Computed values

formula & case & functional & remark & result \\
\hline
gaseous Ga(SiH3)3 & - & PBE0-D3(BJ) & - & μ 0.08 D; orbital energy of the HOMO -7.26 eV; calculated HOMO-LUMO energy gap 4.66 eV; E$_{ZPE}$ 190.5 kJ/mol; standard molar entropy at 298 K 439 J/(mol K); strongest IR band position (harmonic) 836 cm^-1 \\
amorphous In-Ga-Zn-O (In:Ga:Zn = 4:2:3) & O atom (bonded to 1 Ga and 3 Zn; 3.11 Å from the defect) at an O vacancy holding one H (charge +1; as H on metal; the missing O was bonded to 1 In, 1 Ga and 2 Zn; nearest metals Zn at 1.9 Å, Zn at 2.0 Å, Ga at 2.9 Å, Ga at 3.0 Å and In at 3.7 Å) & DFT (r2SCAN) & not checked against measurements; a learned potential made the glass; includes a lasting rearrangement of the glass; without the cell's charged background, about 0.2 eV higher per unit of positive charge; with the core hole its sign may differ & initial-state oxygen 1s core-electron binding energy minus its mean value in the film without defects 0.44 eV; change in the atom's initial-state O 1s binding energy on introducing the defect -0.03 eV \\
perovskite SrTiO$_3$:Ce (1 Ce_Ti per 8 f.u.) & stress-free, space group R3 & HSE06 on r2SCAN+rVV10 geometries & not checked against measurements & calculated E$_{gap}$ 4.00 eV \\
reaction RhCp(CO)2(g) + 5/2 N2O(g) → Rh(s) + 3/4 CpH(g) + CO2(g) + 9/4 CO(g) + 5/2 N2(g) + 1/4 H2O(g) & - & ωB97M(2) with measured sublimation enthalpies & the same calculation in ωB97M-V missed its lab check & change in enthalpy on reaction, ΔH, at 298 K -6.44 eV \\
α-quartz SiO$_2$(0001) with 9.7 Q2 silanols (OH groups) per nm² & etch step (*O)2SiF(OH) + HF(g) + H2O(g) → (*O)SiF2(OH) + *OH + H2O(g) (HF breaking the Si-O back bond, with H2O as the proton's relay), surface area of 1.44 nm² per cell & ωB97M-V//r2SCAN+rVV10 with a CCSD(T) cluster correction & r2SCAN+rVV10 missed its lab check on barriers; a higher saddle may lie on the way; the saddle covers only a later part of the step & energy barrier from the adsorbed state 1.45 eV; transition-state energy relative to the separated reactants 0.55 eV \\
amorphous form of InGaZnO$_4$ & O atom (bonded to 1 In, 1 Ga and 1 Zn; to 2 In, 1 Ga and 1 Zn without the defect; 3.00 Å from the defect) at an O vacancy (charge +2; the missing O was bonded to 3 In and 1 Ga; nearest metals In at 2.2 Å, Ga at 2.2 Å, In at 2.4 Å, In at 2.9 Å and Zn at 3.5 Å) & DFT (r2SCAN) & such values missed their lab check; a learned potential made the glass & oxygen-17 quadrupolar coupling C_Q 5.08 MHz; electric field gradient asymmetry parameter 0.30 \\
oxidative addition reaction Rh(acac)(CO) + SiH$_4$ → RhH(SiH$_3$)(acac)(CO) in the gas phase & acac: acetylacetonate & collision theory for hard spheres 5 Å across & not checked against measurements; no saddle was found, and the real rate may be far lower; may be far slower at low pressure & log10 of an upper limit on the rate constant (cm³ molecule⁻¹ s⁻¹) at 100 °C in the high-pressure limit -9.4; log10 of an upper limit on the rate constant (cm³ molecule⁻¹ s⁻¹) at 200 °C in the high-pressure limit -9.3; log10 of an upper limit on the rate constant (cm³ molecule⁻¹ s⁻¹) at 300 °C in the high-pressure limit -9.3; log10 of an upper limit on the rate constant (cm³ molecule⁻¹ s⁻¹) at 400 °C in the high-pressure limit -9.3 \\
reaction NiCp(NO)(g) + 2/3 Si3H8(g) → NiSi2(s) + 1/3 CpH(g) + 2/3 C2H2(g) + HCN(g) + CO(g) + 3 H2(g) & - & RPBE//rev-vdW-DF2 & this method missed its lab check, putting depositions too far uphill & reaction energy from total electronic energies 0.42 eV; Gibbs reaction energy at 200 °C, all gases at 1 bar each -2.59 eV; Gibbs reaction energy at 300 °C, all gases at 1 bar each -3.14 eV; Gibbs reaction energy at 400 °C, all gases at 1 bar each -3.70 eV \\